First-principles data

the aqueous-phase association [TeO(OH)2(H2O)] + C2H4O2 ⇌ [Te(C2H3O2)(OH)3(H2O)] (ligand, in any protonation state: acetate) was studied in ωB97M-V/SMD//B3LYP-D4 with no outer waters (remark: not checked against measurements, and ωB97M-V/SMD's mean absolute error on binding constants is 9.3 log units), where its log K at 25 °C equals 0.8 and its standard Gibbs energy of reaction (Δ_rG°) at 25 °C equals -4.8 kJ mol⁻¹.
the substitution step from [Sb(OH)6]⁻ to [Sb(C2H3O2)(OH)5]⁻ in water (C2H4O2 consumed, H2O released) (ligand, in any protonation state: acetate) was studied in PBE0-D3(BJ)/SMD//B3LYP-D4 with 12 explicit outer waters (remark: not checked against measurements, and ωB97M-V/SMD's mean absolute error on binding constants is 2.5 log units), where its log K at 25 °C equals 1.8.
Within ωB97M-V/C-PCM//B3LYP-D4 with no outer waters, [Zr(OH)4(H2O)2](aq) + C9H7NO ⇌ [Zr(C9H6NO)(OH)3(H2O)](aq) + 2 H2O (ligand, in any protonation state: 8-hydroxyquinolinate) (remark: not checked against measurements, and ωB97M-V/SMD's mean absolute error on binding constants is 9.3 log units) is found to have a log K at 25 °C of 7.7.
Within PBE0-D3(BJ)/SMD//B3LYP-D4 with no outer waters, [Sn(C3H2O4)(OH)2(H2O)2](aq) + C3H4O4 ⇌ [Sn(C3H2O4)2(H2O)2](aq) + 2 H2O (ligand, in any protonation state: malonate) (remark: not checked against measurements, and ωB97M-V/SMD's mean absolute error on binding constants is 9.3 log units) is found to have a log K at 25 °C of 1.8.
the aqueous reaction [AsO2(C2H3O2)(OH)]⁻ + C2H4O2 → [AsO(C2H3O2)2(OH)2]⁻ (ligand, in any protonation state: acetate) was studied in r2SCAN-D4/SMD//B3LYP-D4 with 12 explicit outer waters (remark: not checked against measurements, and ωB97M-V/SMD's mean absolute error on binding constants is 2.5 log units; a species may have a lower form), where its log K at 25 °C equals -4.7.
[Mo(OH)4(H2O)2](aq) + H4SiO4 ⇌ [Mo(H3SiO4)(OH)3(H2O)](aq) + 2 H2O (ligand, in any protonation state: silicate) was studied in ωB97M-V/SMD//B3LYP-D4 with no outer waters (remark: not checked against measurements, and ωB97M-V/SMD's mean absolute error on binding constants is 9.3 log units), where its log K at 25 °C equals 3.8 and its standard Gibbs energy of reaction (Δ_rG°) at 25 °C equals -21.6 kJ mol⁻¹.
[Hf(OH)4(H2O)2](aq) + C6H15NO3 ⇌ [Hf(C6H12NO3)(OH)(H2O)2](aq) + 3 H2O (ligand, in any protonation state: triethanolamine) was studied in PBE0-D3(BJ)/SMD//B3LYP-D4 with 12 explicit outer waters (remark: not checked against measurements, and ωB97M-V/SMD's mean absolute error on binding constants is 2.5 log units), where its log K at 25 °C equals 7.8.
the aqueous equilibrium [Ti(OH)4(H2O)2] + C6H15NO3 ⇌ [Ti(C6H13NO3)(OH)2] + 4 H2O (ligand, in any protonation state: triethanolamine) was studied in ωB97M-V/SMD//B3LYP-D4 with 12 explicit outer waters plus a DLPNO-CCSD(T) correction found without them (remark: not checked against measurements, and ωB97M-V/SMD's mean absolute error on binding constants is 2.5 log units), where its log K at 25 °C equals 14.5.
Within PBE0-D3(BJ)/SMD//B3LYP-D4 with no outer waters, the aqueous reaction [TaO(OH)4(H2O)]⁻ + C6H5NO2 → [TaO(C6H4NO2)(OH)3]⁻ + 2 H2O (ligand, in any protonation state: picolinate) (remark: not checked against measurements, and ωB97M-V/SMD's mean absolute error on binding constants is 9.3 log units) is found to have a log K at 25 °C of 8.9.
the reaction [Hf(OH)4(H2O)2] + C8H6O4 ⇌ [Hf(C8H4O4)(OH)2(H2O)3] + H2O in aqueous solution (ligand, in any protonation state: phthalate) was studied in LC-ωPBE-D3(BJ)/SMD//B3LYP-D4 with no outer waters (remark: not checked against measurements, and ωB97M-V/SMD's mean absolute error on binding constants is 9.3 log units), where its log K at 25 °C equals 7.3.
the solution equilibrium [Si(C3H2O4)(OH)4]^2- + C3H4O4 <=> [Si(C3H2O4)2(OH)2]^2- + 2 H2O with water as the solvent (ligand, in any protonation state: malonate) was studied in r2SCAN-D4/SMD//B3LYP-D4 with no outer waters (remark: not checked against measurements, and ωB97M-V/SMD's mean absolute error on binding constants is 9.3 log units), where its log K at 25 °C equals 5.7.
the aqueous equilibrium [Ge(OH)4] + C6H6O3 ⇌ [Ge(C6H5O3)(OH)3(H2O)] (ligand, in any protonation state: maltolate) was studied in ωB97M-V/SMD//B3LYP-D4 with no outer waters (remark: not checked against measurements, and ωB97M-V/SMD's mean absolute error on binding constants is 9.3 log units), where its log K at 25 °C equals -1.1 and its standard Gibbs energy of reaction (Δ_rG°) at 25 °C equals 6.4 kJ mol⁻¹.
Within LC-ωPBE-D3(BJ)/SMD//B3LYP-D4 with no outer waters, [WO2(OH)2(H2O)2](aq) + C7H6O3 ⇌ [WO(C7H4O3)(OH)2(H2O)](aq) + 2 H2O (ligand, in any protonation state: salicylate) (remark: not checked against measurements, and ωB97M-V/SMD's mean absolute error on binding constants is 9.3 log units) is found to have a log K at 25 °C of 2.0.
the substitution step from [MoO2(C6H4O2)(OH)(H2O)]⁻ to [MoO2(C6H4O2)(C6H5O2)(H2O)]⁻ in water (C6H6O2 consumed, H2O released) (ligand, in any protonation state: catecholate) was studied in ωB97M-V/SMD//B3LYP-D4 with no outer waters (remark: not checked against measurements, and ωB97M-V/SMD's mean absolute error on binding constants is 9.3 log units), where its log K at 25 °C equals -0.1 and its standard Gibbs energy of reaction (Δ_rG°) at 25 °C equals 0.7 kJ mol⁻¹.
the aqueous equilibrium [MoO4]²⁻ + C6H6O3 ⇌ [MoO3(C6H5O3)(OH)]²⁻ (ligand, in any protonation state: maltolate) was studied in PBE0-D3(BJ)/SMD//B3LYP-D4 with 12 explicit outer waters (remark: not checked against measurements, and ωB97M-V/SMD's mean absolute error on binding constants is 2.5 log units), where its log K at 25 °C equals -3.6.
the aqueous reaction [TaO(OH)4(H2O)]⁻ + C3H6O3 → [Ta(C3H4O3)(OH)4]⁻ + 2 H2O (ligand, in any protonation state: L-lactate) was studied in ωB97M-V/SMD//B3LYP-D4 with 12 explicit outer waters plus a DLPNO-CCSD(T) correction found without them (remark: not checked against measurements, and ωB97M-V/SMD's mean absolute error on binding constants is 2.5 log units), where its log K at 25 °C equals 7.4.
Within r2SCAN-D4/SMD//B3LYP-D4 with 12 explicit outer waters, the aqueous equilibrium [Hf(OH)4(H2O)2] + C5H9NO2 ⇌ [Hf(C5H9NO2)(OH)4(H2O)] + H2O (ligand, in any protonation state: L-prolinate) (remark: not checked against measurements, and ωB97M-V/SMD's mean absolute error on binding constants is 2.5 log units) is found to have a log K at 25 °C of 1.4.
the aqueous equilibrium [Pt(OH)4(H2O)2] + C2H3N3 ⇌ [Pt(C2H3N3)(OH)4(H2O)] + H2O (ligand, in any protonation state: 1,2,4-triazole) was studied in PBE0-D3(BJ)/SMD//B3LYP-D4 with no outer waters (remark: not checked against measurements, and ωB97M-V/SMD's mean absolute error on binding constants is 9.3 log units), where its log K at 25 °C equals 8.3.
Within PBE0-D3(BJ)/SMD//B3LYP-D4 with no outer waters, the aqueous-phase ligand substitution step [Hf(OH)6]²⁻ + C2H6O2 ⇄ [Hf(C2H5O2)(OH)5]²⁻ + H2O (ligand, in any protonation state: ethylene glycol) (remark: not checked against measurements, and ωB97M-V/SMD's mean absolute error on binding constants is 9.3 log units) is found to have a log K at 25 °C of 1.4.
the reaction [Ge(OH)4] + C4H6O5 ⇌ [Ge(C4H5O5)(OH)3] + H2O in aqueous solution (ligand, in any protonation state: L-malate) was studied in PBE0-D3(BJ)/SMD//B3LYP-D4 with no outer waters (remark: not checked against measurements, and ωB97M-V/SMD's mean absolute error on binding constants is 9.3 log units), where its log K at 25 °C equals -3.0.
Within PBE0-D3(BJ)/SMD//B3LYP-D4 with no outer waters, [Ru(OH)4(H2O)2](aq) + C2H5NO2 ⇌ [Ru(C2H4NO2)(OH)3(H2O)](aq) + 2 H2O (ligand, in any protonation state: glycinate) (remark: not checked against measurements, and ωB97M-V/SMD's mean absolute error on binding constants is 9.3 log units) is found to have a log K at 25 °C of 12.5.
Within ωB97M-V/C-PCM//B3LYP-D4 with no outer waters, [Hf(OH)4(H2O)2](aq) + C9H7NO ⇌ [Hf(C9H6NO)(OH)3(H2O)](aq) + 2 H2O (ligand, in any protonation state: 8-hydroxyquinolinate) (remark: not checked against measurements, and ωB97M-V/SMD's mean absolute error on binding constants is 9.3 log units) is found to have a log K at 25 °C of 8.1.
Within PBE0-D3(BJ)/SMD//B3LYP-D4 with 12 explicit outer waters, the aqueous reaction [TaO(OH)4(H2O)]⁻ + C4H6O5 → [Ta(C4H3O5)(OH)3]⁻ + 3 H2O (ligand, in any protonation state: L-malate) (remark: not checked against measurements, and ωB97M-V/SMD's mean absolute error on binding constants is 2.5 log units) is found to have a log K at 25 °C of 14.8.
[TeO(OH)2(H2O)](aq) + C4H6O6 ⇌ [Te(C4H4O6)(OH)2](aq) + 2 H2O (ligand, in any protonation state: L-tartrate) was studied in PBE0-D3(BJ)/SMD//B3LYP-D4 with no outer waters (remark: not checked against measurements, and ωB97M-V/SMD's mean absolute error on binding constants is 9.3 log units), where its log K at 25 °C equals 6.9.